DFT results

Formula & Space group & Case & Method & Remark & WF [eV] \\
\hline
BaGaSnSb$_{3}$ & P2$_{1}$/m, no. 11 & (010) slab, thickness t = 6.7 Å & hybrid DFT (HSE06) & doubtful: this k-mesh is coarse for a metal & 4.20 \\
Sr$_{3}$Al$_{2}$Ge$_{2}$ & Immm, no. 71 & (010) slab, thickness t = 12.0 Å & r²SCAN+rVV10 & - & 3.45 \\
Ti$_{3}$MoC$_{4}$ & R-3m, no. 166 & (11-20) slab, thickness t = 4.6 Å & DFT (PBEsol) & - & 4.13 \\
VMo4 & C2/m & (010) surface, 6.6 Å film & DFT (r2SCAN) & - & 4.75 \\
TaNbCrRu & - & (110) film, about 11 Å thick & hybrid DFT (HSE06) & - & 4.61 \\
Mn$_{3}$Pt & Pm-3m, no. 221 & (311) slab, thickness t = 4.3 Å & hybrid DFT (HSE06) & doubtful & 4.16 \\
TiVC & I4$_{1}$md, no. 109 & (110) slab, thickness t = 8.5 Å & DFT (PBEsol) & - & 4.17 \\
VPd$_{5}$ & Cmmm, no. 65 & (100) slab, thickness t = 3.8 Å & optPBE-vdW & - & 5.00 \\
Rh2Pt3 & I4/mmm & (110) surface, 7.7 Å film & DFT (r2SCAN) & - & 5.48 \\
TiPt$_{2}$ & Immm, no. 71 & (010) slab, thickness t = 5.7 Å & r²SCAN+SOC & - & 4.47 \\
Pt$_{4}$NiCu$_{5}$ & - & (100) surface slab, roughly 13 angstroms thick, using the ordered phase's crystallographic axes, outermost copper atoms replaced by ruthenium & DFT (PBEsol) & - & 4.90 \\
Hf4AuZnC2 & P-6m2 & (11-20) surface, 6.5 Å film & hybrid DFT (HSE06) & - & 3.11 \\
Sc3AsTe2 & C2/c & (010) surface, 18.0 Å film & hybrid DFT (HSE06) & - & 3.30 \\
Y$_{2}$RuNi & Fm-3m, no. 225 & (110) slab, thickness t = 4.7 Å & r²SCAN+rVV10 & - & 3.19 \\
Pd2TeSe6 & P-31m & (0001) surface, 19.4 Å film & DFT (PBEsol) & - & 5.08 \\
Ti$_{2}$WSi$_{2}$ & P4/mbm, no. 127 & (101) slab, thickness t = 10.6 Å & DFT (LDA) & - & 4.21 \\
SrIr$_{4}$Ga$_{2}$Ge$_{4}$ & - & (001) surface slab, roughly 9 angstroms thick, using the ordered phase's crystallographic axes, outermost germanium atoms replaced by tin & mBEEF & - & 4.85 \\
Mg$_{2}$Sc$_{2}$Cu & I4/mmm, no. 139 & (110) slab, thickness t = 6.9 Å & DFT (PBEsol) & - & 3.42 \\
Mg5Cu4Zn & P4/mmm & (101) surface, 9.2 Å film & DFT (PBEsol) & doubtful: the differences between the cells may be largely numerical noise or rounding & 3.89 \\
Sc$_{2}$RhZn & Fm-3m, no. 225 & (110) slab, thickness t = 4.6 Å & hybrid DFT (HSE06) & - & 3.37 \\
Pt5Cu2Ga & Pbam & (100) surface, 13.4 Å film & DFT (PBEsol) & - & 4.99 \\
Rh$_{5}$Ni & P4/mmm, no. 123 & (110) slab, thickness t = 5.7 Å & DFT (PBEsol) & - & 5.06 \\
Fe$_{4}$NiAl$_{5}$ & P4/mmm, no. 123 & (110) slab, thickness t = 4.0 Å & DFT (r2SCAN) & - & 4.45 \\
Ta$_{2}$Nb$_{2}$CrN$_{5}$ & I4mm, no. 107 & (110) slab, thickness t = 8.6 Å & DFT (PBEsol) & not the ground state & 3.16 \\
Ta$_{5}$Mn$_{4}$Rh & P4/mmm, no. 123 & (110) slab, thickness t = 8.5 Å & hybrid DFT (HSE06) & - & 4.70 \\
Y$_{3}$Cu$_{4}$Si$_{2}$ & C2/m, no. 12 & (001) slab, thickness t = 7.7 Å & DFT (PBEsol) & - & 3.68 \\
LaIrIn2 & Cmcm & (010) surface, 5.1 Å film & rev-vdW-DF2 & - & 3.13 \\
Hf$_{2}$TaS$_{5}$Te & Cm, no. 8 & freestanding sheet, 1 ML & HSE06+D3(BJ) & doubtful & 4.81 \\
Ra$_{2}$LuMoO$_{6}$ & Fm-3m, no. 225 & (110) slab, thickness t = 5.9 Å & hybrid DFT (HSE06) & - & 3.15 \\
Sr2Ag3In6 & P-62m & (10-10) surface, 14.6 Å film & AM05 & - & 2.90 \\
TaRu$_{2}$In & Fm-3m, no. 225 & (110) slab, thickness t = 6.7 Å & WC & - & 4.53 \\
Au$_{2}$AgZn$_{4}$ & R-3m, no. 166 & (10-11) slab, thickness t = 7.4 Å & HSEsol & - & 4.29 \\